Within PBEsol ΔSCF on r2SCAN+rVV10 geometries, a surface Cu atom (bonded to 9 Cu, and to Si of the adsorbate; level with the adsorbate-free surface's top heavy atom; Cu-Cu 2.49 to 2.60 Å, Cu-adsorbate Si 2.27 Å) beside reacted SiH3Cl (split into ClH2Si (on Cu) and H (on Cu)) on bare Cu(111) (coverage 1.14 per nm²) (remark: its lab check passed, but had no case like this; other products may be lower) is found to have a core-level Cu 2p3/2 binding energy (from the Fermi level, calibrated to one measured line) of 933.12 eV and a core-level Cu 2p3/2 binding-energy shift (relative to the substrate's own line) of 0.31 eV.